Calculated properties

When a Ga vacancy with added 2 H near the interface of amorphous SiO2 on amorphous InGaZnO4 (2.6 Å into the amorphous InGaZnO4 from interface 1) is calculated with r²SCAN (remark: one site in one model; includes a wider rearrangement of the stack; not checked against measurements), the passivation reaction energy (negative if exothermic) exchanging atoms with H2 molecules (Fermi level at mid-gap of amorphous InGaZnO4) is -5.02 eV.
We ran HISS on V_O + H near the interface of a-Al2O3 on a-In3GaZn2O8 (within non-crystalline In3GaZn2O8, 6.7 Å from interface no. 2) (remark: one site in one model; the defect moves or rebonds away from this site; a lower structure may be missing; the passivant doesn't stay bonded at the defect; includes a wider rearrangement of the stack; not checked against measurements) and found that its passivation reaction energy (negative if exothermic) exchanging atoms with H2 molecules (Fermi level at mid-gap of amorphous In3GaZn2O8) is -1.69 eV.
When V_O + H near the interface of a-HfO2 on a-InGaZn4O7 (within non-crystalline HfO2, 0.2 Å from interface no. 1) is calculated with HSE (remark: one site in one model; the defect moves or rebonds away from this site; a lower structure may be missing; the passivant doesn't stay bonded at the defect; includes a wider rearrangement of the stack; not checked against measurements), the passivation reaction energy (negative if exothermic) exchanging atoms with H2 molecules (Fermi level at mid-gap of amorphous InGaZn4O7) is -1.52 eV.
We ran HSE on trivalent Si (bonded to one Ge, one O and one Si) with added H near the interface of the HfO2/SiO2 gate dielectric with strained Si0.5Ge0.5(001) lattice-matched to Si (0.6 Å into Si0.5Ge0.5 from interface 1 (top (001) face of Si0.5Ge0.5, in contact with SiO2)) (remark: one site in one model; a lower structure may be missing; this method missed its lab check) and found that its passivation reaction energy (negative if exothermic) exchanging atoms with H2 molecules (Fermi level at mid-gap of Si0.5Ge0.5) is -1.25 eV.
We ran HISS on an N vacancy with added 2 H near the interface of Si3N4 on Si(001) (0.1 Å into the Si from interface 1) (remark: one site in one model; not checked against measurements) and found that its passivation reaction energy (negative if exothermic) exchanging atoms with H2 molecules (Fermi level at mid-gap of Si) is -1.87 eV.
We ran r²SCAN on Zn-site Hf with added H close to the a-Al2O3/a-InGaZn4O7 interface (within non-crystalline InGaZn4O7, 2.3 Å from interface no. 1) (remark: one site in one model; not checked against measurements) and found that its passivation reaction energy (negative if exothermic) exchanging atoms with H2 molecules (Fermi level at mid-gap of amorphous InGaZn4O7) is -0.83 eV.
When a trivalent silicon defect (bonded to two Si and one O) capped with H near the (001) Si/Al2O3 interface (d = 0.6 Å into Si, interface 1: upper Si(001)/Al2O3) is calculated with r²SCAN (remark: one site in one model; a lower structure may be missing; the same calculation in HSE06 missed its lab check), the passivation reaction energy (negative if exothermic) exchanging atoms with H2 molecules (Fermi level at mid-gap of Si) is -1.10 eV.
We ran HISS on In-site Sn with added H close to the a-HfO2/a-In3GaZn2O8 interface (within non-crystalline In3GaZn2O8, 3.1 Å from interface no. 1) (remark: one site in one model; not checked against measurements) and found that its passivation reaction energy (negative if exothermic) exchanging atoms with H2 molecules (Fermi level at mid-gap of amorphous In3GaZn2O8) is -1.49 eV.
We ran HSE on a Si dangling bond (backed by two O and one Si) with added H near the interface of SiO2 on Si(111) (within non-crystalline SiO2, 1.4 Å from interface no. 1) (remark: one site in one model; a lower structure may be missing; this method missed its lab check) and found that its passivation reaction energy (negative if exothermic) exchanging atoms with H2 molecules (Fermi level at mid-gap of Si) is -1.47 eV.
We ran HSE on Ga-site Si with added H close to the a-HfO2/a-InGa3Zn2O8 interface (within non-crystalline InGa3Zn2O8, 3.0 Å from interface no. 1) (remark: one site in one model; not checked against measurements) and found that its passivation reaction energy (negative if exothermic) exchanging atoms with H2 molecules (Fermi level at mid-gap of amorphous InGa3Zn2O8) is -2.06 eV.
When a regular Sn-Al bond with added H near the interface of amorphous Al2O3 on SnO(001) (0.7 Å from interface 1 on the SnO side) is calculated with HISS (remark: one site in one model; the passivant doesn't stay bonded at the defect; the defect moves or rebonds away from this site; not checked against measurements), the passivation reaction energy (negative if exothermic) exchanging atoms with H2 molecules (Fermi level at mid-gap of SnO) is 0.13 eV.
When Ga-site Ti with added H close to the a-Al2O3/a-InGaZnO4 interface (within non-crystalline InGaZnO4, 2.2 Å from interface no. 1) is calculated with HISS (remark: one site in one model; not checked against measurements), the passivation reaction energy (negative if exothermic) exchanging atoms with H2 molecules (Fermi level at mid-gap of amorphous InGaZnO4) is -2.08 eV.
When an N dangling bond (backed by two Si) with added H near the interface of SiO2 on Si3N4 (within non-crystalline Si3N4, 2.9 Å from interface no. 2) is calculated with HSE (remark: one site in one model; a lower structure may be missing; not checked against measurements), the passivation reaction energy (negative if exothermic) exchanging atoms with H2 molecules (Fermi level at mid-gap of amorphous Si3N4) is -1.72 eV.
When a Ga dangling bond (backed by two As and one O) with added H near the interface of Al2O3 on cation-terminated In0.5Ga0.5As(001) (0.3 Å into the In0.5Ga0.5As from interface 2, the lower cation-terminated (001) face of In0.5Ga0.5As against Al2O3) is calculated with HSE (remark: one site in one model; a lower structure may be missing; not checked against measurements), the passivation reaction energy (negative if exothermic) exchanging atoms with H2 molecules (Fermi level at mid-gap of In0.5Ga0.5As) is 0.19 eV.
When a Si vacancy with added 2 H near the interface of SiO2 on 4H-SiC(11-20) (d = 2.3 Å into 4H-SiC from interface 1) is calculated with r²SCAN (remark: one site in one model; the defect moves or rebonds away from this site; not checked against measurements), the passivation reaction energy (negative if exothermic) exchanging atoms with H2 molecules (Fermi level at mid-gap of 4H-SiC) is -2.69 eV.
When an O vacancy with added 2 H near the interface of amorphous Al2O3 on β-Ga2O3(-201) (within non-crystalline Al2O3, 1.1 Å from interface no. 1) is calculated with HSE (remark: one site in one model; a lower structure may be missing; includes a wider rearrangement of the stack; not checked against measurements), the passivation reaction energy (negative if exothermic) exchanging atoms with H2 molecules (Fermi level at mid-gap of β-Ga2O3) is -0.69 eV.